{"compound": "intermediate in the aqueous cleavage of the Sn-O bond of Sn(OH)3-OSn(OH)2CH3 (a cluster model of a tin-oxo resist) by HF", "system": "3 further explicit waters, etchant at 1 mol/L, a path on which the metal first binds the new group; at this point: with the bond whole and a new group other than water on the metal", "method": "ωB97M-V/SMD//B3LYP-D4", "WBI(Sn–O_leaving)": 0.34, "net atomic charge of the tin centre from intrinsic atomic orbitals [e]": 1.99, "IAO atomic charge on the departing O atom [e]": -0.85, "Sn-F WBO (newly formed bond)": 0.46}
{"compound": "amorphous indium zinc oxide with an atomic In:Zn ratio of 5:1", "system": "O atom (neighbours In at 2.10 Å (which has 5 O), In at 2.13 Å (6 O), Zn at 2.14 Å (5 O), In at 2.18 Å (5 O)), defect-free quenched configuration #7, spectral broadening 1 eV, measured ZnO peak used as the energy calibration standard", "method": "LAK with a full core hole on r2SCAN geometries", "remark": "such values missed their lab check; a learned potential made the glass", "photon energy at which the O K-edge absorption cross section first reaches 0.25 Mb [eV]": 531.49, "centroid energy of the O K-edge absorption spectrum between 528 and 548 eV [eV]": 538.71, "1st peak energy in O K-XANES (of 4 peaks) [eV]": 532.8, "energy of the 2nd of 4 peaks in the O K-edge XANES [eV]": 536.4, "oxygen K-edge NEXAFS peak position (3rd peak out of 4) [eV]": 539.7, "position of the 4th of 4 absorption peaks at the O K edge [eV]": 546.7}
{"compound": "NbC", "space_group": "Fm-3m", "system": "Mn on Nb's site", "method": "PBEsol on r2SCAN geometries", "μ(Mn) [Bohr magnetons]": 2.37}
{"compound": "clean Mo(110) surface", "system": "band of the umbrella of CH3 bonded to Al (one mode per cell) at the reacting site after the step AlHMe2 → AlMe2* + H*, cell area 1.1 nm²", "method": "DFT (PBEsol)", "remark": "not checked against measurements; the product may have lower forms", "per-cell infrared absorption intensity for light polarized normal to the surface [km/mol]": 3.7}
{"compound": "gas-phase protolysis Rh(MeCp)(chd) + CH3SH → Rh(CH3S)(chd) + MeCpH", "system": "MeCpH: 1-methylcyclopentadiene, chd: 1,3-cyclohexadiene", "method": "transition-state theory with Eckart tunneling on PBE0-D3(BJ)//ωB97X-D3(BJ)", "remark": "the same calculation in ωB97M-V missed its lab check on rates; part of the path wasn't followed, so the barrier may be higher", "log10(k_∞/cm³ molecule⁻¹ s⁻¹) at 100 °C": -25.2, "log10(k_∞/cm³ molecule⁻¹ s⁻¹) at 200 °C": -22.5, "log10(k_∞/cm³ molecule⁻¹ s⁻¹) at 300 °C": -21.1, "log10(k_∞/cm³ molecule⁻¹ s⁻¹) at 400 °C": -20.1}
{"compound": "HCN adsorbed on Al-terminated D023-ZrAl3(110)", "method": "detailed balance with unit sticking on RPBE//rev-vdW-DF2", "remark": "the same calculation in rev-vdW-DF2 missed its lab check on binding energies", "log10 k_des (s⁻¹) at 200 °C": 5.5, "log10 k_des (s⁻¹) at 300 °C": 7.5, "log10 k_des (s⁻¹) at 400 °C": 8.9}
{"compound": "SiH2I2 adsorbed on the mixed cobalt/silicon-terminated (100) face of CoSi already carrying 20.5 cobalt adatoms per square nanometer", "system": "surface cell area 1.17 nm²", "method": "RPBE//rev-vdW-DF2", "remark": "the same calculation in rev-vdW-DF2 missed its lab check on clean surfaces; an adsorbed state may be short-lived; it may split as it lands", "E_ad (negative = bound) [eV]": -0.10}
{"compound": "hydroxylated α-Al2O3(0001), with 15.3 bridging OH per nm²", "system": "band of the rock of CH3 bonded to O (4 modes per cell) at the reacting site after the step O-H* + SiPh(OMe)3 → O-SiPh(OMe)2* + MeOH, 1.4 nm² cell", "method": "DFT (PBEsol)", "remark": "such values missed their lab check in r2SCAN+rVV10; the product may have lower forms", "intensity-weighted band center in the harmonic approximation [1/cm]": 1158}
{"compound": "PtSSe (S-Pt-Se from the bottom) on SnS2 bilayer in AbC CbA stacking", "system": "atomic planes listed from the bottom, A/B/C for anions, layers strained to share one in-plane unit cell", "method": "optB86b-vdW", "remark": "not checked against measurements; sensitive to the choice of valence shells", "relative energy ΔE (reference: AbC AcB stacking) [meV per unit cell]": 84.47, "vdW gap d_vdW (atomic plane to atomic plane) [Å]": 3.583}
{"compound": "substitutional Pt on the Pd site in amorphous Pd80Si20", "system": "averaged over sites", "method": "r2SCAN meta-GGA", "remark": "this method missed its lab check; a learned potential made the glass; sites were chosen for an easy hop of the host's atom", "activation energy of the vacancy hop relative to that of Pd itself (difference in barriers minus vacancy binding) [eV]": 0.09}
{"compound": "Si(100)-(2×1) with one NH2 and one H coadsorbed on each dimer in a non-alternating arrangement along the row", "system": "O atom (bonded to C and Al; accepting an H bond from N) of intact adsorbed AlMe2(OiPr), areal coverage of 0.85 per square nanometer", "method": "r2SCAN ΔSCF on r2SCAN+rVV10 geometries", "remark": "its lab check passed, but had no case like this", "O 1s core-level binding energy (CLBE, from the surface's pre-adsorption vacuum level, aligned to one measured peak) [eV]": 534.67}
{"compound": "otherwise adsorbate-free GaAs(110) surface", "system": "reaction Al(CH3)2* → AlCH3* + CH3* (decomposition of an adsorbed fragment; the group's CH3 moves to a surface Ga atom that is bonded to its site, and its Al atom bonds to a surface As atom that is two bonds from its site) at two bonded surface atoms (Ga-CH3 and As-Al(CH3)2), 1.35 nm² surface cell", "method": "transition-state theory on ωB97M-V//r2SCAN+rVV10", "remark": "r2SCAN+rVV10 missed its lab check on barriers; the surface rearranged as it relaxed", "log10 of the rate constant in s⁻¹ from the start of the path at 400 °C": 8.1, "log10 of the rate constant in s⁻¹ from the start of the path at 550 °C": 8.9, "log10 of the rate constant in s⁻¹ from the start of the path at 700 °C": 9.4}